First-principles data

Calculations on an In atom (bonded to 6 O; to 5 O without the defect; 2.51 Å from the defect) at interstitial H (charge -1; as a hydroxyl; nearest metals Ga at 2.3 Å, Ga at 2.4 Å, In at 2.5 Å, Ga at 2.6 Å and In at 2.9 Å) in a-InGaZnO (In:Ga:Zn = 1:2:1) with r2SCAN meta-GGA (remark: not checked against measurements; a learned potential made the glass; metals trap two of the electrons, and in HSE06 such forms are almost never as stable as charge +1; includes a lasting rearrangement of the glass; without the cell's charged background, about 0.2 eV higher per unit of positive charge; with the core hole its sign may differ) yield an In 1s BE shift (initial state only) vs. mean In BE of the defect-free film of 0.09 eV and an initial-state In 1s core-level binding energy shift relative to the same atom in the defect-free structure of -0.50 eV.

Calculations on a surface Zn atom (bonded to 3 S, and to Cl and Hf of the adsorbate; 0.5 Å below the adsorbate-free surface's top heavy atom) beside intact adsorbed HfCl4 on bare zinc-blende ZnS(110) (adsorbed at a surface density of 0.82 × 10¹⁴ per cm²) with r2SCAN+rVV10 yield a d$_{min}$(Zn–S) of 2.21 Å, a maximum bond distance r$_{max}$(Zn–S) of 2.33 Å, a r(Zn_surf–Cl_ads) of 2.38 Å and a r(Zn_surf–Hf_ads) of 3.06 Å.

Calculations on the recoil ejection of HfF from the surface of fluorinated monoclinic HfO$_2$(001) with 7.6 bridging F per nm², then modified by replacing O with 2 F at 0.9 per nm² (outward normal recoil of the entire HfF group, E = 16.03 eV (3 Hf-O + 3 Hf-F bonds to the substrate, Hf depth 1.70 Å from the topmost atom), 1.06 nm² lateral cell, 0 K, 1 trajectory) with r2SCAN molecular dynamics (remark: may be off, as the trajectory didn't conserve energy well) yield a polar ejection angle θ of HfF$_4$ at the moment of escape of 28 degrees, a lateral KE of the ejected HfF$_4$ as it comes clear of 0.66 eV, a rovibrational kinetic energy of HfF$_4$ as it clears the surface of 0.38 eV, an E$_k$(slab) when the HfF$_4$ gets clear of the surface of 2.24 eV and a max. displacement in the slab as the HfF$_4$ group gets clear of 4.94 Å.

With r2SCAN+rVV10, we obtain for the band of the torsion of OH bonded to Si (one mode per cell) at the reacting site before the step O-H* + SiMe3(OEt) → O-SiMe2(OEt)* + CH4 on a-SiO$_2$ surface at a coverage of 4.1 OH/nm² (A$_{cell}$ = 1.5 nm²) (remark: not checked against measurements; one small patch, and a learned potential made the glass; less sure, as it couples to atoms that were held) an IR intensity per cell with the field normal to the surface of 22 km/mol.

Calculations on V_O with NH added, near the amorphous Al$_2$O$_3$/amorphous InGaZnO$_4$ interface (in the amorphous InGaZnO$_4$, 6.4 Å away from interface 1) with HISS (remark: one site in one model; a metastable level in HSE06; the glass itself may hold the carrier; the passivant doesn't stay bonded at the defect; includes a wider rearrangement of the stack; an unsure charge correction; its depth differs with its charge; the same calculation in HSE06 missed its lab check) yield a thermodynamic charge-state transition energy (+3/+2) measured from the valence band top of amorphous InGaZnO$_4$ of 2.75 eV and a thermodynamic charge-state transition energy (+2/+1) measured from the valence band top of amorphous InGaZnO$_4$ of 3.35 eV.

With DD-PBE0 on HSE06 geometries, we obtain for Si-site Nb ($\mathrm{Nb_{Si}}$) in beta-Si$_3$N$_4$ (charge -1, spin 1, about Cs symmetry, nucleus: N with 2 Si at 1.69 Å and 1 Nb at 2.13 Å, 2.13 Å from the atom with the most spin) a ¹⁴N isotropic hyperfine coupling constant of -3.86 MHz, a dipolar hyperfine coupling T of ¹⁴N (A∥ = A$_{iso}$ + 2T) of -0.33 MHz, a ¹⁴N quadrupole coupling constant e²qQ/h of -1.53 MHz and an integrated spin magnetization in the atom's Voronoi volume of 0.068 electrons.

Calculations on Sn-site Ni ($\mathrm{Ni_{Sn}}$) in ordered inverse spinel SnZn$_2$O$_4$ (No. 91) with r2SCAN meta-GGA (remark: this charge state isn't settled) yield a nearest-neighbor Ni-O distance (charge state +2) of 1.87 Å and a Δr(Ni) from the lattice site, q = +2 of 0.21 Å.

With RPBE, we obtain for a 4-atom Al cluster on bare C54 TiSi$_2$, (001) face (putative global minimum, unreacted with the surface) (remark: the same calculation in r2SCAN+rVV10 missed its lab check; the thin slab distorts; the surface is metastable, as it has a lower form) an E/atom above the bulk metal of 0.02 eV, a per-atom atomisation energy of the adsorbed cluster into gas-phase atoms, leaving the clean slab of 3.14 eV and a fragmentation energy into adsorbed clusters of 2 and 2 atoms of 0.30 eV.

Calculations on N(CH3)2 adsorbed on Al-terminated γ-TiAl(110) precovered with 17.5 Al per nm² (lateral cell area: 1.37 nm²) with RPBE//rev-vdW-DF2 (remark: the same calculation in rev-vdW-DF2 missed its lab check on clean surfaces) yield a formation energy (gas-phase references: CH$_4$, NH$_3$, H$_2$) of 1.56 eV and a weakening of adsorption relative to the clean surface (positive if weaker) of -0.40 eV.

Calculations on Cl_O in amorphous Ga-Zn oxide (Ga:Zn = 1:5) (n-type limit (E$_F$ at the CBM), ½Cl$_2$ and ½O$_2$ reservoirs, O site with pre-defect bonds to Zn of 1.82, 2.05, 2.12 and 2.18 Å) with HSE06 (relaxed in HSE06) (remark: a learned potential made the glass; not checked against measurements; one site in one model; includes a lasting rearrangement of the glass) yield a formation energy in charge state +1 of 0.41 eV.

Calculations on H$_3$PO$_4$-mediated Si–N bond breaking with H$_3$O⁺ participation in the Si(NHSiH$_3$)$_2$(NH$_2$)-NHSiH$_3$ cluster model of SiN_x in aqueous media (1 M pre-complexed etchant, +3 explicit H2O, associative route, alternative to the lowest route found) with ωB97M-V/C-PCM//B3LYP-D4 (remark: this method missed its lab check; rough, as a constrained structure stands in for a saddle; ωB97M-V's Si-N barriers are far below those from measured etch rates) yield a Δ‡G at 25 °C (greatest increase from the reactants or any preceding local minimum) of 47.9 kJ mol⁻¹.

With r2SCAN+rVV10, we obtain for the reaction Al-O + HBr → Al-Br + H-O of one molecule with one Al-O bond in Al$_3$O$_3$N glass (one site selected for a low-lying product, d(Al–O) = 1.93 Å, ∠Al–O–Al = 113° and 124° involving this bond, attacked Al with 5 O neighbors, leaving O with 3 Al) (remark: a learned potential made the glass) a computed E$_g$ (Γ point, unreacted cell without the molecule) of 3.90 eV.